Calculated properties

Within r2SCAN, MgWSiN₄ in R3 is found to have a G-modulus of 56 GPa and a Young's modulus (Y) of 149 GPa. Li5B6C6 in P-31m was studied in r2SCAN, where its ρ equals 2.08 g/cm³, its energy above the lowest-energy combination of other phases equals 57 meV/atom, its cohesive energy (E_coh) equals 5.67 eV atom⁻¹ and its DOS at EF equals 0.21 per eV per atom.